Relaxed structures from a DFT study of the aqueous cleavage of the Si-C bond of Si(OH)F2-CH2SiH3 (a cluster model of SiC or SiCO) by H3PO4; 3 further explicit waters

They can include metastable forms and fragments. Learned potentials proposed many of the starting structures.

The reactants' complex (1 C, 2 F, 15 H, 8 O, 1 P and 2 Si atoms, singlet), relaxed in B3LYP-D4 in a continuum of water:
29
pbc="F F F"
O 0.833 0.217 2.016
Si 2.185 0.371 1.139
F 3.298 -0.5 1.909
F 2.735 1.881 1.278
C 2.049 -0.094 -0.62
Si 1.739 -1.907 -1.021
O -3.571 0.257 -0.413
P -2.111 -0.201 0.005
O -1.442 -0.533 -1.357
O -1.404 0.837 0.819
O -2.291 -1.558 0.746
O -0.386 3.031 -0.547
O -0.549 -2.167 2.525
O -0.593 1.439 -2.722
H -0.463 2.126 -2.014
H 1.217 0.496 -1.041
H 2.966 0.224 -1.147
H 2.985 -2.684 -0.798
H 1.342 -2.048 -2.443
H 0.677 -2.478 -0.161
H -4.127 0.583 0.317
H -1.597 -1.803 1.467
H -0.035 0.499 1.593
H 0.516 3.214 -0.243
H -0.718 2.309 0.035
H 0.065 -1.4 2.512
H -0.931 -2.176 3.417
H -1.122 0.266 -1.933
H -1.265 1.801 -3.32

The products' complex (1 C, 2 F, 15 H, 8 O, 1 P and 2 Si atoms, singlet), relaxed in B3LYP-D4 in a continuum of water:
29
pbc="F F F"
O 0.164 0.86 -2.362
Si -0.158 1.649 -1.017
F 1.019 2.659 -0.669
F -1.44 2.582 -1.191
C 3.006 -0.37 -0.421
Si 3.059 -0.189 1.439
O -0.931 -0.449 2.419
P -1.026 -0.618 0.881
O -0.39 0.72 0.288
O -2.543 -0.55 0.518
O -0.309 -1.815 0.386
O -0.352 -1.715 -2.364
O -3.001 -0.991 -1.967
O -1.803 1.731 3.44
H 0.023 -0.133 -2.438
H 2.034 -0.768 -0.747
H 3.172 0.601 -0.915
H 2.09 0.828 1.919
H 2.742 -1.478 2.11
H 4.414 0.233 1.888
H -1.294 0.426 2.816
H -2.124 -1.297 -2.295
H -2.768 -0.717 -0.473
H -0.214 -1.967 -1.42
H 0.135 -2.352 -2.908
H -3.182 -0.167 -2.446
H -2.748 1.856 3.257
H -1.366 2.496 3.031
H 3.791 -1.065 -0.759

An intermediate (1 C, 2 F, 15 H, 8 O, 1 P and 2 Si atoms, singlet), relaxed in B3LYP-D4 in a continuum of water:
29
pbc="F F F"
O -1.067 1.872 -1.801
Si -0.867 0.372 -1.078
F -1.813 0.89 0.296
F 0.205 -0.037 -2.392
C -1.916 -1.142 -1.339
Si -1.338 -2.635 -0.366
O 0.454 0.24 0.013
P 2.001 0.129 0.015
O 2.414 -0.797 -1.2
O 2.594 1.554 -0.215
O 2.529 -0.448 1.283
O -1.249 0.197 2.832
O 1.007 -0.793 3.258
O 1.461 2.979 -2.034
H -1.647 2.473 -1.309
H -2.957 -0.941 -1.039
H -1.913 -1.428 -2.403
H -2.209 -3.809 -0.643
H -1.378 -2.374 1.096
H 0.054 -3.005 -0.728
H -1.421 0.436 1.891
H 1.78 -0.693 -1.948
H 2.168 2.135 -0.949
H 0.055 -0.373 3.051
H -1.937 -0.447 3.065
H 1.641 -0.642 2.445
H 1.384 -0.324 4.023
H 0.515 2.694 -2.031
H 1.45 3.918 -1.791

An intermediate (1 C, 2 F, 15 H, 8 O, 1 P and 2 Si atoms, singlet), relaxed in B3LYP-D4 in a continuum of water:
29
pbc="F F F"
O -0.759 1.653 -1.398
Si -1.39 0.82 -0.087
F -0.815 1.242 1.41
F -2.647 1.958 0.108
C -2.526 -0.643 -0.252
Si -2.749 -1.675 1.294
O 2.293 0.766 0.352
P 1.495 -0.577 0.244
O 2.217 -1.552 -0.726
O 0.079 -0.328 -0.226
O 1.6 -1.28 1.614
O 0.243 -0.274 3.511
O 2.599 -0.471 -3.016
O 1.863 1.962 -1.915
H -1.298 2.416 -1.658
H -2.135 -1.321 -1.029
H -3.525 -0.303 -0.568
H -3.746 -2.754 1.061
H -3.236 -0.844 2.427
H -1.475 -2.313 1.709
H 2.225 1.343 -0.482
H 2.395 -1.171 -1.67
H 2.415 0.472 -2.792
H 1.045 -0.902 2.403
H -0.377 -0.91 3.904
H -0.315 0.357 3.018
H 3.528 -0.497 -3.295
H 0.874 1.953 -1.828
H 2.124 2.873 -2.116
